- gas-phase dissociation SnF(dmamp) → SnF + dmamp, dmamp: 1-dimethylamino-2-methyl-2-propoxo: ωB97M-V//ωB97X-D3(BJ) (remark: not checked against measurements) bond strength (BDE, 0 K) 4.33 eV
- β-Si3N4(0001) with 6.0 NH2 and 6.0 NH per nm², Hf atom (in Cl3Hf; bonded to 3 Cl, and to 4 N of the surface) of the adsorbed product of the step N-H* + HfCl4 → N-HfCl3* + HCl, coverage 0.67 per nm²: HSE06 ΔSCF on r2SCAN+rVV10 geometries (remark: not checked against measurements; the product may have lower forms; less sure, as electrons probably drifted into a level that the hole pulls down; less sure for a transition metal in a compound) ΔBE(Hf 4f7/2) vs. gas-phase HfCl4 (reference Hf bonded to 4 Cl) -3.90 eV